Task: estimate the transition-state theory on ωB97M-V//PBE0-D3(BJ) result for the gas-phase reaction La(OEt)3 + H2O → La(OH)(OEt)2 + EtOH (remark: not checked against measurements; the saddle lies below the separated products; the reactants first form a complex; the barrier from the reactants' complex may be much higher).
Answer: log10 of the pseudo-first-order rate coefficient (s⁻¹) at 400 °C under 100 Pa of the co-reactant 6.8

Task: estimate the transition-state theory on ωB97M-V//PBE0-D3(BJ) result for the gas-phase reaction Si(OiPr)4 + HF → SiF(OiPr)3 + iPrOH (remark: not checked against measurements; the barrier from the reactants' complex may be much higher).
Answer: log10 of the pseudo-first-order rate coefficient (s⁻¹) at 200 °C under 100 Pa of the co-reactant -3.1, log10 of the pseudo-first-order rate coefficient (s⁻¹) at 300 °C under 100 Pa of the co-reactant -2.1 and log10 of the pseudo-first-order rate coefficient (s⁻¹) at 400 °C under 100 Pa of the co-reactant -1.4

Q: What does transition-state theory on ωB97M(2)//PBE0-D3(BJ) give for the gas-phase reaction TaH5 + HF → TaH4F + H2 (remark: not checked against measurements; the reactants first form a complex; the barrier from the reactants' complex may be much higher)?
A: The log10 of the pseudo-first-order rate coefficient (s⁻¹) at 300 °C under 100 Pa of the co-reactant is 6.7 and the log10 of the pseudo-first-order rate coefficient (s⁻¹) at 400 °C under 100 Pa of the co-reactant is 6.2.

Q: What does transition-state theory on PBE0-D3(BJ) give for the gas-phase reaction AsH2(tBu) + HF → AsH(tBu)F + H2 (remark: not checked against measurements; the barrier from the reactants' complex may be much higher)?
A: The log10 of the pseudo-first-order rate coefficient (s⁻¹) at 200 °C under 100 Pa of the co-reactant is -18.5, the log10 of the pseudo-first-order rate coefficient (s⁻¹) at 300 °C under 100 Pa of the co-reactant is -14.7 and the log10 of the pseudo-first-order rate coefficient (s⁻¹) at 400 °C under 100 Pa of the co-reactant is -12.1.